* WMoRh2 (P4/mmm): PET-OMat-S (machine-learned potential) lowest optical phonon frequency at Γ (imaginary shown as negative) 122.1 cm-1
* Ba₂LuVO₆ (Fm3̄m): PBEsol (remark: without LO-TO splitting) maximum zone-center phonon frequency (no LO-TO splitting) 765 cm-1